Simulation summary

Task: estimate the r²SCAN result for ScSi₂Y₂ [No. 71].
Answer: principal EFG component Vzz at the Y site -2.05 ×10²¹ V/m², EFG asymmetry parameter η at the Y site 0.99, principal EFG component Vzz at the Sc site 3.90 ×10²¹ V/m², EFG asymmetry parameter η at the Sc site 0.49, magnitude of e²qQ/h at the Sc site 20.8 MHz and highest nuclear quadrupole resonance frequency of scandium 4.34 MHz

Task: estimate the r²SCAN result for As₄HfSc₂Ti [No. 10].
Answer: average volume per atom 20 Å3/atom

Q: What does r²SCAN give for Al₄Ca₅GaSi₅ [No. 187]?
A: The D(EF) is 0.38 per eV per atom.

Task: estimate the r²SCAN result for GaGe₂V₂ [No. 64].
Answer: per-atom electron population of the occupied Ge(4s) states 1.4, mean energy of the filled germanium 4s states measured from the Fermi level -8.73 eV, per-atom electron population of the occupied Ge(4p) states 2.7 and mean energy of the filled germanium 4p states measured from the Fermi level -3.57 eV

Task: estimate the r2SCAN+rVV10 result for LiPa₃Rb₄S₈ [No. 166].
Answer: formation energy from the elements -1.7 eV atom⁻¹

Task: estimate the r²SCAN result for La₃Mn₄Si₄ [No. 217].
Answer: maximum local spin magnetic moment μ_spin within a sphere 3.35 μB and min E(other magnetic orders) − min E(altermagnetic orders) -42 meV per magnetic atom

Task: estimate the r²SCAN result for Ba₄Pd₃Zn [No. 25].
Answer: average volume per atom 32 Å3/atom

Q: What does r²SCAN give for HoNi₄P₂ [No. 136]?
A: The ε″ (interband, 0.5 eV) is 109, the ε″ (interband, 0.75 eV) is 52, the ε″ (interband, 1 eV) is 30, the ε″ (interband, 1.25 eV) is 24, the ε″ (interband, 1.5 eV) is 19 and the ε″ (interband, 2 eV) is 13.

Task: estimate the r2SCAN+rVV10 result for BiSe₂SiY₄ [No. 10].
Answer: minimum Y–Si interatomic distance 2.87 angstrom, minimum Y–Se interatomic distance 2.91 angstrom and minimum Y–Bi interatomic distance 3.02 angstrom

Q: What does r²SCAN give for NSe₅Zr₄ [No. 12]?
A: The Drude plasma energy ħΩ_p is 2.20 eV, the root mean square (RMS) electron velocity on the Fermi surface is 3.56 ×10⁵ m/s, the ρ0λ product is 39.3 ×10⁻¹⁶ Ω m², the ħω_p,min is 0.99 eV, the ωp,max is 3.41 eV and the ρ × λ (best axis) is 17.1 ×10⁻¹⁶ Ω m².

Q: What does r²SCAN give for Mg₂Rh₃Zr [No. 123]?
A: The Drude plasma energy ħΩ_p is 4.44 eV, the root mean square (RMS) electron velocity on the Fermi surface is 6.39 ×10⁵ m/s, the ρ0λ product is 17.3 ×10⁻¹⁶ Ω m², the ħω_p,min is 4.18 eV, the ωp,max is 4.92 eV and the ρ × λ (best axis) is 14.9 ×10⁻¹⁶ Ω m².

Q: What does r2SCAN+rVV10 give for NaIn2PaSe4 [P2/m]?
A: The per-atom electron population of the occupied Se(4p) states is 4.5 and the band center ε_4p − E_VBM of occupied Se states is -2.85 eV.